Calculated properties

At the r2SCAN meta-GGA level, tetragonal CdIn2GeAs4 (I-42m) shows a cell parameter a of 6.049 angstrom, a lattice parameter c of 11.76 angstrom, a density ρ of 5.515 g/cm3, an average distance from each atom to its closest neighbor of 2.523 angstrom and a closest atom–atom distance of 2.447 angstrom. According to r2SCAN meta-GGA, W substituting for Mo in FeMoO4 (F-43m) (1 in 4) has a cell parameter a of 8.492 angstrom, an average distance from the impurity site to the 4 nearest atoms of 1.777 angstrom and a ΔV/V (per-atom volumes) of 0.469 %. At the r2SCAN meta-GGA level, tetragonal Ca4GeSe5 (I4) shows a cell parameter a of 9.331 angstrom and a lattice parameter c of 5.918 angstrom. According to HSE06 hybrid DFT, orthorhombic P4N6O (Pnnm) has a cell parameter a of 6.124 angstrom, a b lattice parameter of 6.855 angstrom and a lattice parameter c of 6.826 angstrom.